DFT results

Task: estimate the r²SCAN+rVV10 result for the reaction Hf* + NbF5(g) → [1 Nb in Hf's place, with 1 F adsorbed]* + HfF4(g) at a top Hf atom (originally bonded to 5 O) on bare amorphous HfO2 (1.19 nm² cell) (remark: not checked against measurements; one patch of a glass that a learned potential made).
Answer: reaction energy of the conversion -1.20 eV

Task: estimate the ωB97M-V//r²SCAN+rVV10 result for the reaction Al* + NbCl5(g) → [1 Nb in Al's place, with 2 Cl adsorbed]* + AlCl3(g) at a top Al atom (originally bonded to 3 O) on clean α-Al2O3(0001) surface (periodic surface cell, 1.37 nm² in area) (remark: not checked against measurements).
Answer: reaction energy of the conversion -2.37 eV

Task: estimate the rev-vdW-DF2//r²SCAN+rVV10 result for the reaction Ga* + BF3(g) → [1 B in Ga's place]* + GaF3(g) at a top Ga atom (originally bonded to 3 O) on clean (010) facet of β-Ga2O3 (periodic surface cell, 1.37 nm² in area) (remark: not checked against measurements; the surface is metastable, as it has a lower form).
Answer: reaction energy of the conversion 0.50 eV

Task: estimate the RPBE//r²SCAN+rVV10 result for the reaction Ti* + HfCl4(g) → [1 Hf in Ti's place]* + TiCl4(g) at a top Ti atom (originally bonded to 5 O) on adsorbate-free anatase TiO2(101) (periodic surface cell, 1.55 nm² in area) (remark: not checked against measurements).
Answer: reaction energy of the conversion 0.30 eV